Computed values

PtLi2Sb (F-43m) by DFT (PBEsol) → K_0 90 GPa
Ag2SI4 (I4/m) by MACE-MPA-0 (machine-learned potential) (remark: doubtful: it relaxed to a cell whose proportions differ from the given one's by over 8%; without LO-TO splitting) → highest optical phonon frequency at Γ 181 cm-1
Cu2Nb (Immm) by DFT (r2SCAN) → V/N 13.7 Å3/atom
HgPbSe2 (P-4m2), +3% biaxial strain in the (110) plane, other dimensions held by DFT (r2SCAN) → ΔE vs. the undeformed cell 15.78 meV/atom, average of the two in-plane principal stresses (tension taken as positive) 2.263 GPa
Ni2YbSi2 (I4/mmm), +1.5% biaxial strain in the (100) plane by DFT (r2SCAN) → V/N 14.9 Å3/atom
Ag2CaBaTe2F2 (P4mm) by DFT (PBEsol) → minimum optical phonon frequency ω_min at the Γ point (imaginary modes negative) 51.64 cm-1, one-third of the trace of the high-frequency dielectric tensor 6.891, isotropically averaged refractive index n(λ → ∞) 2.625
LiS8 (P-1), at 4.5 GPa by HSE06+D3(BJ) → V/N 17.4 Å3/atom
LiZnP (F-43m), at 3 GPa by hybrid DFT (HSE06) → calculated smallest valence-to-conduction band gap at the same k-point 2.759 eV